Simulation summary

methyl-terminated amorphous SiO2 with residual OH (2.8 Si-CH3 and 1.4 OH per nm²), a model of SiOCH, reaction O-H* + SiMe(NMe2)3 → O-SiMe(NMe2)2* + HNMe2 (SiMe(NMe2)3 = tris(dimethylamino)(methyl)silane), supercell area 1.45 nm², p_gas = 10 Pa | transition-state theory on optB88-vdW//r2SCAN+rVV10 (remark: r2SCAN+rVV10 missed its lab check on sticking probabilities; one patch of a glass that a learned potential made; the slab may have a lower form) | base-10 logarithm of the per-site net rate in s⁻¹ at 150 °C, assuming no competing reactions 0.9 | base-10 logarithm of the per-site net rate in s⁻¹ at 250 °C, assuming no competing reactions 0.0 | base-10 logarithm of the per-site net rate in s⁻¹ at 350 °C, assuming no competing reactions -0.6 | base-10 logarithm of the per-site net rate in s⁻¹ at 450 °C, assuming no competing reactions -1.0
HfN (hafnium nitride) [Fm-3m], Mo impurity, chemical potentials bounded by the elemental phases or spontaneous vacancy formation, competing compounds not considered | DFT-r2SCAN (remark: not checked against measurements) | activation energy for interstitial diffusion at equilibrium under Hf-rich conditions, referenced to the most stable site 9.77 eV | activation energy for interstitial diffusion at equilibrium under N-rich conditions, referenced to the most stable site 10.66 eV
amorphous InGaZnO_x (In/Ga/Zn molar ratio 2/3/1), O atom (bonded to 3 In at 2.01 to 2.09 Å), defect-free quenched configuration #1 | r2SCAN with semicore states (remark: such values missed their lab check; a learned potential made the glass) | electric quadrupole coupling constant C_Q of the O-17 nucleus 5.56 MHz
Ir(111) with adsorbed O2 and no other surface species or termination layer, adsorbed as the whole molecule, 0.98 per square nanometre | r2SCAN+rVV10 | adsorbate net charge from Bader analysis -0.70 e | ΔΦ 0.20 eV | absolute value of the Hirshfeld magnetic moment on the adsorbate 0.00 Bohr magnetons
4H-SiC [P63mc], Mg on C's site, 4H polytype, quasi-cubic (k) C site, charge +2, 2 unpaired electrons, Mg relaxed off the site | DFT-r2SCAN | smallest eigenvalue of the on-site force-constant matrix of Mg 6.4 eV/Å² | intermediate principal on-site spring constant k_mid of magnesium 6.4 eV/Å² | largest eigenvalue of the on-site force-constant matrix of Mg 19.2 eV/Å²
gas-phase dissociative ionization e⁻ + SbEt → Sb⁺ + C2H5 + 2 e⁻ | r2SCAN-D4//ωB97X-D3(BJ) (remark: not checked against measurements; an atom's spin-orbit lowering may be too small) | minimum energy thermochemically required for the reaction at 0 K 10.67 eV
Hacac on Ru(0001), Hacac: acetylacetone (enol) | rev-vdW-DF2 | closest C(ads)–Ru(surf) contact 2.19 Å | closest O(ads)–Ru(surf) contact 2.05 Å | longest intra-adsorbate C-C bond length 1.52 Å | maximum C-O bond length within the adsorbate 1.43 Å
HfO2 (Pca2₁) doped with Sn at 6.25% of the cation sublattice, mechanically free, single SQS configuration Hf30Sn2O64, uniform polarization flip, spacer layers turn polar and polar layers turn into spacers | DFT (LDA) (remark: the same calculation in r2SCAN+rVV10 missed its lab check; real films switch at far lower fields) | Ec (intrinsic, max. path slope, forward) 18.5 MV/cm | intrinsic coercive field from the maximum slope of the switching path, backward 18.5 MV/cm
gaseous PCl2(SH), name: dichloro(sulfanyl)phosphine | r2SCAN-D4//ωB97X-D3(BJ) (remark: not checked against measurements) | vertical ionization potential 9.54 eV | first adiabatic ionization energy 9.00 eV | adiabatic electron affinity 1.58 eV | anion vertical detachment energy 3.21 eV
bare α-Al2O3(0001), intact adsorbed hexafluoroacetylacetone (enol), coverage 0.73 per nm² | r2SCAN on r2SCAN+rVV10 geometries (remark: at best metastable, as a reacted form is lower; a bond of the surface opens) | vacuum-level shift upon adsorption (vs. the adsorbate-free surface) 0.01 eV
solid C6H18SSi2 (SMILES C[Si](C)(C)S[Si](C)(C)C), molecular solid, C2/c, 2 f.u. per primitive cell | rev-vdW-DF2 (remark: this method missed its lab check on differences between like compounds; melting and decomposition are ignored; this functional's sublimation energies depend on the pseudopotentials) | log₁₀(P_sat/Pa) at -25 °C -0.4 | log₁₀(P_sat/Pa) at 25 °C 2.3 | log₁₀(P_sat/Pa) at 75 °C 4.1 | T_sub at a vapor pressure of 1 Torr 295 K
reaction SiI* → I* + Si* on Si-terminated C49-TiSi2(021) (axes a < c < b) | RPBE//rev-vdW-DF2 (remark: not checked against measurements) | reaction energy with each species adsorbed separately -0.04 eV